Simulation summary

Pt$_{3}$SeS$_{3}$Te$_{2}$ (P3m1) / r2SCAN+D3(BJ) / average volume per atom: 20 Å^3/atom
K2TlVSe4 (I-42m), at 0.5 GPa / PET-OMat-S+D3(BJ) (machine-learned potential) / average volume per atom: 29 Å^3/atom
CoW$_{2}$Ti (Imm2) / EAM (force field) / average volume per atom: 15 Å^3/atom
Cd$_{4}$SSe$_{3}$ (Pmn2$_{1}$) / HSE06 hybrid DFT / average volume per atom: 28 Å^3/atom